- TaPd6Te (space group P4/mmm), neutral tellurium-site vacancy (V_Te), 32-atom supercell, elemental reference states: MS0 (remark: doubtful: it includes the strain energy of another functional's geometry) E_form 1.73 eV
- In3Al2P4Sb(11-20) (space group R3m), t_film = 6.2 Å: DFT-HSE06 average distance from each atom to its closest neighbor 2.468 Å, slab thickness between the outermost nuclei 4.918 Å, minimum nearest-neighbour distance 2.314 Å
- Mg2Pd3Sn(11-20) (space group P-3m1), t_film = 11.3 Å: DFT-HSE06 calculated bandgap 0.00 eV
- ordered WSi1.5Ge0.5 (space group Amm2): DFT-PBEsol atomic volume 13.8 Å³ per atom
- CuAuO2 (space group I4122), Sn substituting for Au, 1 in 8: r2SCAN+SOC (remark: doubtful: it includes the strain energy of another functional's geometry) ΔE_sub -2.04 eV
- FrRb2Br3 (space group P-3m1): DFT-r2SCAN ΔH_f -2.06 eV per atom
- Zr3AlC2 MAX phase (space group P63/mmc), substitutional magnesium on the aluminum site (Mg_Al), sublattice concentration 1/6: r2SCAN+rVV10 density of states N(E) averaged over approximately E_F ± 0.4 eV 0.335 states/eV per atom
- CoAgCu6 (space group P4/mmm), neutral cobalt-on-silver antisite (Co_Ag), 32 atoms per supercell: PBEsol+DMFT largest screened d-shell local moment in the paramagnetic phase 1.442 Bohr magnetons, largest instantaneous d-shell moment m_inst 1.759 Bohr magnetons